crystal; system; method; remark; electron affinity [eV]
In6TeS2Se3; two-dimensional crystal; PBE; doubtful; 4.39
GaS; sheet; RPBE; -; 4.10
tungsten disulfide (WS2); two-dimensional crystal; r2SCAN; -; 4.00
SnGeBi4Te8; two-dimensional crystal, uniaxial Δa/a0 = +2% at fixed transverse dimensions, with a the shortest lattice vector; PBEsol; -; 4.48
copper indium diselenide (CuInSe2); two-dimensional crystal; PBE; -; 4.25
CdPSe3; two-dimensional crystal; LDA; -; 4.48
boron nitride (BN); two-dimensional crystal, biaxial strain ε∥ = -0.75%; HSE06@PBE; -; 0.98
WSSe; sheet; LDA; doubtful; 4.20
HfS2; sheet, +0.75% uniaxial strain in its plane, at right angles to a shortest lattice vector; PBE; -; 5.11
molybdenum disulfide (MoS2); two-dimensional crystal; r2SCAN; -; 4.43
GaHO2; two-dimensional crystal, in the AuHO2 lattice; HSEsol; -; 3.62
mercuric iodide (HgI2); two-dimensional crystal; HSE06; -; 3.93
SnSSe; two-dimensional crystal, +1.2% uniaxial strain along the shortest lattice vector; PBEsol+SOC; doubtful; 5.52
Sb4SeTe5; two-dimensional crystal, biaxial strain ε∥ = +0.5%; RPBE; -; 4.12
Ge5SnO6; two-dimensional crystal; r2SCAN; doubtful; 2.65
GeBi2Te4; sheet, +1% biaxial strain in its plane; PBE; doubtful; 5.09
In4Te2SeS; two-dimensional crystal, -1.5% uniaxial strain along the shortest lattice vector; r2SCAN+rVV10; doubtful; 4.18
In3GaSe3S; sheet, -1.5% biaxial strain in its plane; LDA; -; 4.26
CdBrI; two-dimensional crystal, biaxial strain ε∥ = -0.8%; WC; doubtful; 3.72
tin diselenide (SnSe2); two-dimensional crystal; PBE; -; 5.25
Sn5S9Se; two-dimensional crystal; HSE06@PBE; doubtful; 4.96
InAl2GaSe6; two-dimensional crystal; PBE+D3(BJ); doubtful; 5.31
ZrSnS2Se2; two-dimensional crystal, biaxial strain ε∥ = +1%; PBEsol; -; 6.26
gallium telluride (GaTe); two-dimensional crystal; HSE06@PBE; -; 3.64